[MACE-MPA-0 (machine-learned potential)] CdHg3STe3 in Amm2, +2% (001) biaxial strain: strain energy = 2.996 meV/atom, mean biaxial stress (tension positive) = 0.694 GPa
[r²SCAN] In6AlSb7 in R3m, +2% [0001] uniaxial strain, lateral dimensions fixed: strain energy = 3.596 meV/atom, applied uniaxial stress (σ > 0 for tension) = 1.666 GPa
[GGA-PBEsol] MgZn6Se5Te2 in R3m, -0.8% (0001) biaxial strain: strain energy = 1.247 meV/atom, mean biaxial stress (tension positive) = -0.912 GPa
[MACE-MPA-0 (machine-learned potential)] Sn2Ge5Se7 in R-3m, -3% (0001) biaxial strain: strain energy = 9.195 meV/atom, mean biaxial stress (tension positive) = -2.059 GPa
[vdW-DF-cx] chalcopyrite CuBSe2 in I-42d, -3% (001) biaxial strain: strain energy = 14.84 meV/atom, mean biaxial stress (tension positive) = -4.713 GPa
[r2SCAN+rVV10] rock-salt gallium mononitride in Fm-3m, -0.75% (110) biaxial strain: strain energy = 1.932 meV/atom, mean biaxial stress (tension positive) = -4.480 GPa
[PET-OMat-S (machine-learned potential)] manganese monoboride (MnB) in Cmcm, -0.8% (010) biaxial strain: strain energy = 1.733 meV/atom, mean biaxial stress (tension positive) = -4.061 GPa
[PET-MAD-S 1.6 (machine-learned potential)] TaSiC2 in P3m1, -0.8% (0001) biaxial strain: strain energy = 1.479 meV/atom, mean biaxial stress (tension positive) = -2.420 GPa
[GGA-PBEsol] Nb3MoRu2 in P4/mmm, +2% (001) biaxial strain: strain energy = 15.14 meV/atom, mean biaxial stress (tension positive) = 8.100 GPa
[r²SCAN] Hg2MgSTe2 in I-4m2, +1% (110) biaxial strain, out-of-plane dimension fixed: strain energy = 1.725 meV/atom, mean biaxial stress (tension positive) = 0.880 GPa
[PET-MAD-S 1.6 (machine-learned potential)] Hf4ZrN4 in I4/m, -1.5% (001) biaxial strain, out-of-plane dimension fixed: strain energy = 10.21 meV/atom, mean biaxial stress (tension positive) = -8.706 GPa
[PET-OMat-S (machine-learned potential)] WRu3CoSi5 in P4mm, +2.4% (001) biaxial strain, out-of-plane dimension fixed: strain energy = 22.45 meV/atom, mean biaxial stress (tension positive) = 11.26 GPa
[Stillinger-Weber (force field)] CdZn6Se7 in R3m, +0.75% (0001) biaxial strain: strain energy = 1.029 meV/atom, mean biaxial stress (tension positive) = 0.945 GPa
[PET-OMAD-S (machine-learned potential)] NbO in Pm-3m, -0.75% uniaxial strain along [111]: strain energy = 0.554 meV/atom, applied uniaxial stress (σ > 0 for tension) = -1.847 GPa
[r²SCAN] chalcopyrite-type zinc tin antimonide, +3% [100] uniaxial strain, lateral dimensions fixed: strain energy = 6.166 meV/atom, applied uniaxial stress (σ > 0 for tension) = 2.027 GPa
[PET-OMat-S (machine-learned potential)] HfRh4In2Si in P4/mmm, +1% (001) biaxial strain: strain energy = 1.805 meV/atom, mean biaxial stress (tension positive) = 1.731 GPa